DFT results

gallium zinc oxide (amorphous, 2 Ga per 1 Zn), Ga atom (bonded to 4 O; 3.47 Å from the defect) at an O vacancy holding one H (charge +1; as H on metal; the missing O was bonded to 3 Ga; nearest metals Ga at 1.6 Å, Ga at 2.2 Å, Ga at 2.7 Å, Zn at 3.2 Å and Ga at 3.5 Å) by DFT (r2SCAN) (remark: not checked against measurements; a learned potential made the glass; without the cell's charged background, about 0.2 eV higher per unit of positive charge; with the core hole its sign may differ) => Ga 1s binding energy shift without final-state effects, relative to the Ga average in the defect-free film 0.32 eV, Ga 1s BE shift (initial state only, same atom, defective minus pristine) 0.18 eV
indium gallium oxide (amorphous, 1 In per 2 Ga), Ga atom (bonded to 4 O; 3.63 Å from the defect) at an O vacancy with one H 3.4 Å away (charge +1; as H on metal; the missing O was bonded to 1 In and 3 Ga; the metals nearest to the vacant site are Ga at 1.8 Å, Ga at 2.0 Å, Ga at 2.2 Å, In at 2.7 Å and Ga at 3.3 Å) by DFT (r2SCAN) (remark: not checked against measurements; a learned potential made the glass; without the cell's charged background, about 0.2 eV higher per unit of positive charge; with the core hole its sign may differ) => Ga 1s binding energy shift without final-state effects, relative to the Ga average in the defect-free film -0.15 eV, Ga 1s BE shift (initial state only, same atom, defective minus pristine) -0.05 eV
gallium zinc oxide (amorphous, 1 Ga per 1 Zn), Ga atom (bonded to 4 O; 3.78 Å from the defect) at an O vacancy holding two H (charge 0; as two H on metals; the missing O was bonded to 2 Ga and 1 Zn; nearest metals Ga at 1.8 Å, Ga at 2.1 Å, Zn at 2.1 Å, Ga at 3.5 Å and Zn at 3.7 Å) by DFT (r2SCAN) (remark: not checked against measurements; a learned potential made the glass; with the core hole its sign may differ) => Ga 1s binding energy shift without final-state effects, relative to the Ga average in the defect-free film -0.04 eV, Ga 1s BE shift (initial state only, same atom, defective minus pristine) 0.09 eV
non-crystalline Ga2O3, Ga atom (bonded to 4 O; 3.27 Å from the defect) at an O vacancy holding one H (charge +1; as H on metal; the missing O was bonded to 3 Ga; nearest metals Ga at 1.6 Å, Ga at 2.8 Å, Ga at 3.0 Å, Ga at 3.1 Å and Ga at 3.3 Å) by DFT (r2SCAN) (remark: not checked against measurements; a learned potential made the glass; without the cell's charged background, about 0.2 eV higher per unit of positive charge; with the core hole its sign may differ) => Ga 1s binding energy shift without final-state effects, relative to the Ga average in the defect-free film -0.11 eV, Ga 1s BE shift (initial state only, same atom, defective minus pristine) 0.18 eV
indium gallium oxide (amorphous, 1 In per 5 Ga), Ga atom (bonded to 4 O; 3.50 Å from the defect) at interstitial H (charge -1; as a hydroxyl; nearest metals Ga at 2.2 Å, In at 2.6 Å, Ga at 2.8 Å, Ga at 2.8 Å and Ga at 3.1 Å) by DFT (r2SCAN) (remark: not checked against measurements; a learned potential made the glass; metals trap two of the electrons, and in HSE06 such forms are almost never as stable as charge +1; includes a lasting rearrangement of the glass; without the cell's charged background, about 0.2 eV higher per unit of positive charge; with the core hole its sign may differ) => Ga 1s binding energy shift without final-state effects, relative to the Ga average in the defect-free film 0.07 eV, Ga 1s BE shift (initial state only, same atom, defective minus pristine) 0.30 eV
amorphous Ga-Zn oxide (Ga:Zn = 5:1), Ga atom (bonded to 4 O; 2.34 Å from the defect) at interstitial H (charge -1; as a hydroxyl; nearest metals Ga at 2.3 Å, Ga at 2.4 Å, Ga at 2.6 Å, Zn at 2.7 Å and Ga at 3.1 Å) by DFT (r2SCAN) (remark: not checked against measurements; a learned potential made the glass; metals trap two of the electrons; without the cell's charged background, about 0.2 eV higher per unit of positive charge; with the core hole its sign may differ) => Ga 1s binding energy shift without final-state effects, relative to the Ga average in the defect-free film -0.16 eV, Ga 1s BE shift (initial state only, same atom, defective minus pristine) -0.06 eV
amorphous oxide with a metal composition of In:Ga:Zn = 3:2:1, Ga atom (bonded to 4 O; 3.16 Å from the defect) at interstitial H (charge +1; as a hydroxyl; nearest metals Zn at 2.4 Å, In at 2.6 Å, Zn at 2.8 Å, Ga at 3.2 Å and Ga at 3.4 Å) by DFT (r2SCAN) (remark: not checked against measurements; a learned potential made the glass; without the cell's charged background, about 0.2 eV higher per unit of positive charge; with the core hole its sign may differ) => Ga 1s binding energy shift without final-state effects, relative to the Ga average in the defect-free film -0.20 eV, Ga 1s BE shift (initial state only, same atom, defective minus pristine) -0.23 eV